Simulation summary

crystal  system  functional  remark  electron energy at the peak of the ionization cross section [eV]
gaseous Zn(CF3)  name: (trifluoromethyl)zinc  binary-encounter-Bethe (BEB) theory on G0W0 levels//ωB97X-D3(BJ)  not checked against measurements  111